When a Ga–Mg defect pair (GaAl–MgAl) in wurtzite AlN in P6$_3$mc (charge 0, spin 1/2, about Cs symmetry, nucleus: Al with 4 N at 1.88 to 1.89 Å, 2.89 Å from the atom with the most spin) is calculated with PBEsol on HSE06 geometries (remark: the isotropic part lacks core polarization), the ²⁷Al Fermi contact coupling A$_{iso}$ is 0.77 MHz and the ²⁷Al dipolar hyperfine coupling b (A$_∥$ = a$_{iso}$ + 2b) is 0.32 MHz.
We ran DD-PBE0 on HSE06 geometries on Ru on Al's site in alpha-Al2O3 in R-3c (charge +2, spin 3/2, about C3 symmetry, nucleus: Al with 6 O at 1.82 to 2.05 Å, 3.6 Å from the atom with the most spin, mean of 3 alike) (remark: the isotropic part lacks core polarization) and found that its ²⁷Al Fermi contact coupling A$_{iso}$ is 0.92 MHz and its ²⁷Al dipolar hyperfine coupling b (A$_∥$ = a$_{iso}$ + 2b) is 0.64 MHz.